Simulation summary

Co2NiCdN (space group P4/mmm) by PBEsol → shear sound speed (polycrystalline) 3.081 km/s, Debye characteristic temperature from elastic data 463.4 K
Ca₆HfSe₈ (space group Fm3̄m, cubic) by PBEsol → ω_max(Γ) of the simulation cell 262.2 cm-1, Poisson's ratio (Hill) 0.230, longitudinal wave speed cL in a polycrystal 4.409 km/s, shear sound speed (polycrystalline) 2.612 km/s, Debye characteristic temperature from elastic data 289.7 K
S₃Se₃Sn₄Zn₂ (space group P3m1, trigonal) by GAM → formation energy from the elements -0.35 eV/atom
NbPt2Ge3 (space group Pm) by r2SCAN → average volume per atom 17.0 Å³/atom
HgS₃Zn₂ (space group R3m, rhombohedral) by Stillinger-Weber (force field) → average volume per atom 21.5 Å³/atom
AgAl₂AuO₄ (space group P6̄m2, hexagonal), 1/1 superlattice by PET-OMat-S (machine-learned potential) → bulk modulus B0 162 GPa
CsGaSe₂ (space group C2/c, monoclinic), 1 GPa by HSE06 → calculated band gap Eg 3.56 eV
AgAsF4 (space group P4/mmm) by SevenNet-l3i5 (machine-learned potential) (remark: without LO-TO splitting) → ω_max(Γ) 361 cm-1